gaseous Hf(SiH3)(NMe2)3, name: tris(dimethylamido)(silyl)hafnium
functional: ωB97X-D3(BJ)
q_Hirshfeld(Hf): 0.59 e
silyl Hirshfeld charge: -0.26 e
Hirshfeld charge on each NMe2 ligand: -0.11 e